Computed values

HSE06-D3(BJ) on r2SCAN+rVV10 geometries gives a bilayer of BiTeBr (Br-Bi-Te from the bottom) on BiTeBr (Te-Bi-Br from the bottom) in AbC CbA stacking (stacking listed bottom to top, anions in uppercase) (remark: not checked against measurements; sensitive to the layer spacing, which this method didn't relax) a total energy relative to the AbC AcB stacking of 111.62 meV per unit cell.

DFT-LDA gives a bilayer of SnSSe (S-Sn-Se from the bottom) in AbC CbA stacking (stacking listed bottom to top, anions in uppercase) (remark: not checked against measurements) a total energy relative to the AbC AcB stacking of 86.93 meV per unit cell, a distance from the top atomic plane of the lower layer to the bottom atomic plane of the upper layer of 3.697 Å and an out-of-plane potential difference (top minus bottom, in vacuum) of 600.5 mV.

optB86b-vdW gives a bilayer van der Waals heterostructure of MgBr2 on ZrSe2 in the antiparallel AbC BaC configuration (site letters run upward, cations lowercase and anions uppercase, layers constrained to equal in-plane lattice constants) (remark: not checked against measurements; sensitive to the choice of valence shells) a total energy relative to the AbC AcB stacking of 9.32 meV per unit cell and a distance from the top atomic plane of the lower layer to the bottom atomic plane of the upper layer of 3.237 Å.

rev-vdW-DF2 predicts that MgCl2 on SnS2 in antiparallel stacking halfway between AbC AcB and AbC BaC (site letters run upward, cations lowercase and anions uppercase, layers constrained to equal in-plane lattice constants) (remark: not checked against measurements) has a total energy relative to the AbC AcB stacking of 11.36 meV per unit cell, a distance from the top atomic plane of the lower layer to the bottom atomic plane of the upper layer of 3.199 Å and an out-of-plane potential difference (top minus bottom, in vacuum) of 97.8 mV.

DFT-LDA gives a bilayer of ZrSSe (S-Zr-Se from the bottom) on PtSe2 midway between AbC AcB and AbC BaC stacking (sites lettered from the bottom, anions in capitals, strained to a common lattice) (remark: not checked against measurements) a total energy relative to the AbC AcB stacking of 0.96 meV per unit cell, a distance from the top atomic plane of the lower layer to the bottom atomic plane of the upper layer of 2.970 Å and an out-of-plane potential difference (top minus bottom, in vacuum) of -65.4 mV.

DFT-LDA gives AbC/CbA-stacked HfSSe over HfSe2 (Se, Hf and S planes from the bottom up) (site letters run upward, cations lowercase and anions uppercase, layers constrained to equal in-plane lattice constants) (remark: not checked against measurements; rough, as the gap is nearly or fully closed) a total energy relative to the AbC AcB stacking of 62.55 meV per unit cell, a distance from the top atomic plane of the lower layer to the bottom atomic plane of the upper layer of 3.517 Å and an out-of-plane potential difference (top minus bottom, in vacuum) of 77.6 mV.

r2SCAN+rVV10 predicts that a bilayer of SnSSe (Se-Sn-S from the bottom) on ZrS2 in AbC CbA stacking (sites lettered from the bottom, anions in capitals, strained to a common lattice) (remark: not checked against measurements) has a total energy relative to the AbC AcB stacking of 71.94 meV per unit cell, a distance from the top atomic plane of the lower layer to the bottom atomic plane of the upper layer of 3.685 Å and an out-of-plane potential difference (top minus bottom, in vacuum) of -216.3 mV.

DFT-LDA gives an antiparallel bilayer of CdI2-type ZnBr2 on PtSe2 midway between AbC AcB and AbC BaC stacking (site letters run upward, cations lowercase and anions uppercase, layers constrained to equal in-plane lattice constants) (remark: not checked against measurements) a total energy relative to the AbC AcB stacking of 10.64 meV per unit cell, a distance from the top atomic plane of the lower layer to the bottom atomic plane of the upper layer of 3.175 Å and an out-of-plane potential difference (top minus bottom, in vacuum) of 200.9 mV.